Simulation summary

CIN (R3m), at 4 GPa by HSE06+D3 -> calculated min. direct gap 5.347 eV
YHfNbO6 (P-31c), on the lattice of LaHfNbO6 by DD-RSH-CAM -> calculated min. direct gap 6.437 eV
AlCo6P4 (P-6m2) by HSE06 -> calculated E$_{gap}$ 0.00 eV
ZrSSe (P3m1) by rVV10 -> minimum optical phonon frequency ω$_{min}$ at the Γ point (imaginary modes negative) 22.69 cm⁻¹
B$_{3}$As$_{2}$Sb (P3m1), -1.5% biaxial strain in the (10-10) plane by r²SCAN -> volume per atom 14.8 Å³/atom
KRb2P (Fm-3m) by PBEsol -> hole effective mass m$_{h}$* harmonically averaged over directions 1.050 m_0, VRH shear modulus G 5.41 GPa, polycrystalline Young's modulus (Hill) 14.46 GPa, single-crystal elastic constant C11 15.97 GPa, single-crystal elastic constant C12 14.18 GPa
Al$_{4}$P$_{2}$AsSb (I-42m) by HSE06 -> calculated min. direct gap 1.722 eV
Al$_{5}$N$_{2}$As$_{2}$Sb (R3m) by PBEsol -> formation energy per atom -0.30 eV per atom
Ca$_{2}$Y$_{2}$AgAuSe$_{2}$Te$_{4}$ (Amm2), on the lattice of Sr2Y2AgAuSe2Te4 by HSE06 -> calculated E$_{gap}$ 1.61 eV
chalcopyrite MgGeP$_{2}$, at 1.5 GPa by PBEsol+D3(BJ) (remark: without LO-TO splitting) -> ω$_{max}$(Γ) 407 cm⁻¹
TaVGe (Fmmm) by r2SCAN+SOC -> formation energy per atom -0.22 eV per atom
Sr$_{2}$Bi$_{2}$O$_{7}$ (Imma), -0.5% biaxial strain in the (010) plane by r2SCAN+D4 -> volume per atom 15.0 Å³/atom